{"compound": "clean Ru(0001)", "system": "reaction Hf(NMe2)4 → C8H23HfN4* + H* (by C-H scission; Hf(NMe2)4 = tetrakis(dimethylamido)hafnium) at a full inhibitor layer of benzotriazole (bound by benzotriazole → C6H5N3*; 1.9 per nm²), 1.57 nm² supercell, gas pressure 10 Pa", "method": "transition-state theory on rev-vdW-DF2//r2SCAN+rVV10", "remark": "not checked against measurements; with estimated vibrations", "log10 of the surface reaction rate constant relative to the adsorbed state, k in s⁻¹, T = 250 °C": 6.8}
{"compound": "amorphous Si3N4 with 4.3 NH2 and 4.3 NH per nm²", "system": "reaction Mo(CO)6 → Mo(CO)5* + CO at a full inhibitor layer of butyltrihydroxysilane (bound by Si(nBu)(OH)3 + NH2* → SiC4H11O3* + NH3; 3.4 per nm²), less one molecule per cell,, 1.16 nm² cell, gas at 10 Pa", "method": "transition-state theory on ωB97M-V//r2SCAN+rVV10", "remark": "not checked against measurements; from a constrained structure, not a true saddle; its edge-sharing tetrahedra may be unusually reactive; one patch of a glass that a learned potential made; the reference layer relaxed to a lower form; the slab has a lower form; with estimated vibrations", "log10 of the surface reaction rate constant relative to the adsorbed state, k in s⁻¹, T = 250 °C": -1.8}
{"compound": "amorphous HfO₂ with 6.7 OH per 100 Å² of surface", "system": "reaction [C4H4N]* + Hf(NMe2)4 → NMe2* + [C4H4N]Hf(NMe2)3 (Hf(NMe2)4 = tetrakis(dimethylamido)hafnium) at a full inhibitor layer of pyrrole (bound by pyrrole + OH* → C4H4N* + H2O; 3.3 per nm²), 1.19 nm² supercell, gas pressure 10 Pa", "method": "transition-state theory on rev-vdW-DF2//r2SCAN+rVV10", "remark": "not checked against measurements; from a constrained structure, not a true saddle; one patch of a glass that a learned potential made; the constraint may raise the top; with estimated vibrations", "log10 of the surface reaction rate constant relative to the adsorbed state, k in s⁻¹, T = 250 °C": -7.5}
{"compound": "clean W(110)", "system": "reaction [C2H6N]* + AlMe3 → Me* + [C2H6N]AlMe2 (AlMe3 = trimethylaluminium) at a full inhibitor layer of bis(dimethylamino)dimethylsilane (bound by SiMe2(NMe2)2 → SiC4H12N* + C2H6N*; 1.3 per nm²), 1.48 nm² supercell, gas pressure 10 Pa", "method": "transition-state theory on rev-vdW-DF2//r2SCAN+rVV10", "remark": "not checked against measurements; from a constrained structure, not a true saddle; with estimated vibrations", "log10 of the surface reaction rate constant relative to the adsorbed state, k in s⁻¹, T = 250 °C": 12.0, "log10 of the reaction probability at 250 °C": -0.7}
{"compound": "Si(100)-(2×1) with H-Si-Si-H surface dimers (one H per dimer atom)", "system": "reaction MoCl5 → MoCl4* + Cl* (opening one of the surface's Si-Si bonds), 1.18 nm² supercell, gas pressure 10 Pa", "method": "transition-state theory on optB88-vdW//r2SCAN+rVV10", "remark": "r2SCAN+rVV10 missed its lab check on sticking probabilities; a lower path may exist; with estimated vibrations", "log10 of the surface reaction rate constant relative to the adsorbed state, k in s⁻¹, T = 250 °C": 0.0}
{"compound": "amorphous SiO₂ with 4.1 OH per 100 Å² of surface", "system": "reaction O-[C5H15N2Si]* + Hf(NMe2)4 → O-Hf(NMe2)3* + [C5H15N2Si]NMe2 (Hf(NMe2)4 = tetrakis(dimethylamido)hafnium) at a full inhibitor layer of tris(dimethylamino)(methyl)silane (bound by SiMe(NMe2)3 + H* → SiC5H15N2* + C2H7N; 1.4 per nm²), 1.45 nm² supercell, gas pressure 10 Pa", "method": "transition-state theory on ωB97M-V//r2SCAN+rVV10", "remark": "not checked against measurements; from a constrained structure, not a true saddle; one patch of a glass that a learned potential made; the slab has a lower form; the true top may be higher; with estimated vibrations", "log10 of the surface reaction rate constant relative to the adsorbed state, k in s⁻¹, T = 250 °C": -4.4}
{"compound": "clean Mo(110)", "system": "reaction tBuCOOH → C5H9O2* + H* (by C-H scission; tBuCOOH = pivalic acid), 1.12 nm² supercell, gas pressure 10 Pa", "method": "transition-state theory on rev-vdW-DF2//r2SCAN+rVV10", "remark": "this method missed its lab check on sticking probabilities; with estimated vibrations", "log10 of the surface reaction rate constant relative to the adsorbed state, k in s⁻¹, T = 250 °C": 6.0}
{"compound": "amorphous Al₂O₃ with 7.2 OH per 100 Å² of surface", "system": "reaction O-H* + Mo(PhEt)2 → O-Mo(PhEt)(PhEt·H)* (Mo(PhEt)2 = bis(ethylbenzene)molybdenum) at a full inhibitor layer of aniline (bound by aniline + OH* → C6H6N* + H2O; 4.5 per nm²), less one molecule per cell,, 1.11 nm² supercell, gas pressure 10 Pa", "method": "transition-state theory on HSE06-D3(BJ)//r2SCAN+rVV10", "remark": "not checked against measurements; from a constrained structure, not a true saddle; one patch of a glass that a learned potential made; the slab has a lower form; with estimated vibrations", "log10 of the surface reaction rate constant relative to the adsorbed state, k in s⁻¹, T = 250 °C": -55.8}
{"compound": "amorphous TiO₂ with 4.1 OH per 100 Å² of surface", "system": "reaction C4H12NSi* + H2 → C4H13NSi + H* at a full inhibitor layer of bis(dimethylamino)dimethylsilane (bound by SiMe2(NMe2)2 + H* → SiC4H12N* + C2H7N; 2.0 per nm²), 1.46 nm² supercell, gas pressure 10 Pa", "method": "transition-state theory on rev-vdW-DF2//r2SCAN+rVV10", "remark": "r2SCAN+rVV10 missed its lab check on layers' densities and losses; one patch of a glass that a learned potential made; the saddle covers only part of the step; with estimated vibrations", "log10 of the surface reaction rate constant relative to the adsorbed state, k in s⁻¹, T = 250 °C": -8.9}
{"compound": "clean Cu(111)", "system": "reaction HfCp(NMe2)3 → Hf(C5H5)(NMe2)2* + NMe2* (HfCp(NMe2)3 = (cyclopentadienyl)tris(dimethylamido)hafnium) at a full inhibitor layer of ethanethiol (bound by EtSH → C2H5S* + ½ H2; 6.1 per nm²), less one molecule per cell,, 1.48 nm² supercell, gas pressure 10 Pa", "method": "transition-state theory on rev-vdW-DF2//r2SCAN+rVV10", "remark": "not checked against measurements; a surface atom is drawn up, over an unknown barrier; from a constrained structure, not a true saddle; with estimated vibrations", "log10 of the surface reaction rate constant relative to the adsorbed state, k in s⁻¹, T = 250 °C": -15.5}
{"compound": "wurtzite CoO(0001) with 5.7 bridging OH per nm² (a model of cobalt's native oxide)", "system": "reaction OH* + H2 → H* + H2O, 1.40 nm² cell, gas at 10 Pa", "method": "transition-state theory on HSE06-D3(BJ)//r2SCAN+rVV10", "remark": "r2SCAN+rVV10 missed its lab check on barriers; with estimated vibrations", "log10 of the surface reaction rate constant relative to the adsorbed state, k in s⁻¹, T = 250 °C": 7.6}
{"compound": "bare (100) face of TiN", "system": "reaction [C2H5O]* + Ru(EtCp)2 → EtCp* + [C2H5O]Ru(EtCp) (Ru(EtCp)2 = bis(ethylcyclopentadienyl)ruthenium) at a full inhibitor layer of ethanol (bound by EtOH → C2H5O* + ½ H2; 6.7 per nm²), 1.78 nm² supercell, gas pressure 10 Pa", "method": "transition-state theory on rev-vdW-DF2//r2SCAN+rVV10", "remark": "not checked against measurements; from a constrained structure, not a true saddle; with estimated vibrations", "log10 of the surface reaction rate constant relative to the adsorbed state, k in s⁻¹, T = 250 °C": -71.3}
{"compound": "amorphous Ta2O5 with 4.7 OH per nm²", "system": "reaction O-H* + HfCl4 → O-HfCl3* + HCl at a full inhibitor layer of butylphosphonic acid (bound by BuPO3H2 + OH* → PC4H10O3* + H2O; 4.7 per nm²), less one molecule per cell,, 1.27 nm² cell, gas at 10 Pa", "method": "transition-state theory on ωB97M-V//r2SCAN+rVV10", "remark": "not checked against measurements; an unconfirmed saddle; one patch of a glass that a learned potential made; the reference layer relaxed to a lower form; the slab has a lower form; with estimated vibrations", "log10 of the surface reaction rate constant relative to the adsorbed state, k in s⁻¹, T = 250 °C": -9.7}
{"compound": "hydroxylated monoclinic ZrO2(-111), with 4.5 bridging OH per nm²", "system": "reaction O-H* + Ru(tmm)(CO)3 → O-Ru(CO)3(tmm·H)* (Ru(tmm)(CO)3 = tricarbonyl(trimethylenemethane)ruthenium) at a full inhibitor layer of acetic acid (bound by AcOH + OH* → C2H3O2* + H2O; 4.5 per nm²), less one molecule per cell,, 1.33 nm² cell, gas at 10 Pa", "method": "transition-state theory on rev-vdW-DF2//r2SCAN+rVV10", "remark": "not checked against measurements; with estimated vibrations", "log10 of the surface reaction rate constant relative to the adsorbed state, k in s⁻¹, T = 250 °C": -5.3}